Computed values

* CaRuO4 (space group I41/amd): MACE-MPA-0 (machine-learned potential) polycrystalline shear modulus in the Voigt-Reuss-Hill approximation 18.76 GPa, Young's modulus (Voigt–Reuss–Hill average) 51.67 GPa, ν_VRH 0.377, polycrystalline longitudinal elastic wave velocity vl 5.054 km s⁻¹, shear sound speed (polycrystalline) 2.247 km s⁻¹, Debye characteristic temperature from elastic data 304.2 K
* KAgC₂N₂ (space group R-3m), [1-100] axis strained uniaxially by -3%: DFT-PBEsol average lateral strain 0.787 %
* SnSTe (space group F-43m): revTPSS average volume per atom 28.6 Å3/atom
* C14H10Br4FeS9 (space group P-1): r²SCAN+D3(BJ) (remark: without LO-TO splitting) maximum zone-center phonon frequency (no LO-TO splitting) 3130 1/cm
* Ca4Bi4O8IBr3 (space group Cm), -0.5% biaxial strain in the (010) plane: MACE-MPA-0 (machine-learned potential) average volume per atom 21.2 Å3/atom
* LiHf₂Cl₆ (space group P-31m): OFR2 DOS near EF (about ±0.2 eV) 0.784 states/eV per atom
* Ag₂MgC₂O₆ (space group R-3), with the lattice vectors of Na₂MgC₂O₆: HSE06@PBE calculated Eg 3.25 eV
* SrPdSb₂O₆ (space group R3): vdW-DF2 average volume per atom 16.5 Å3/atom